First-principles data

With r²SCAN, we obtain for a Si vacancy near the interface of SiO2 on the polar faces of 4H-SiC (model 3) (3.2 Å into the 4H-SiC from interface 1, the Si face, (0001), of 4H-SiC against SiO2, at a site bonded to 4 C, Fermi level at the VBM of 4H-SiC, against Si) (remark: one site in one model; the defect moves or rebonds away from this site; a broken-symmetry spin state; not checked against measurements) a formation energy (q = 0) of 7.28 eV.
With r²SCAN, we obtain for an extra H₂O molecule, whole or dissociated into two OH groups, in amorphous In-Ga oxide (In:Ga = 3:1) (at a site beside a void where it rests at charge 0 as two hydroxyls, with O bonded to In at 2.06 Å, In at 2.16 Å, and O bonded to In at 2.17 Å, In at 2.21 Å, Fermi level at the conduction band minimum, against water vapour) (remark: a learned potential made the glass; not checked against measurements, and a related check on crystals missed; without dispersion; one site in one model; includes a lasting rearrangement of the glass) a defect formation energy, q = 0 of -1.14 eV.
With HSE, we obtain for interstitial H near the interface of ZrO2/SiO2 on Si(001) (2.0 Å into the amorphous ZrO2 from interface 3, the second interface of SiO2 with ZrO2, bonded to 1 O at charge +1, bonded to 2 Zr at charge -1, Fermi level at the VBM of Si, against H2 molecules) (remark: one site in one model; not converged with the cell's size; its depth differs with its charge; not checked against measurements) a formation energy (q = -1) of 0.84 eV.
With r²SCAN, we obtain for interstitial O near SiO2-covered polar faces of GaN (0.2 Å into the GaN from interface 1, the Ga face, (0001), of GaN against SiO2, bonded to 4 Ga at charge +2, bonded to 3 Ga at charge -2, Fermi level at the VBM of GaN, against O2 molecules) (remark: one site in one model; includes a wider rearrangement of the stack; the defect moves or rebonds away from this site; its depth differs with its charge; not checked against measurements) a formation energy (q = +2) of -1.21 eV and a formation energy (q = +1) of -0.76 eV.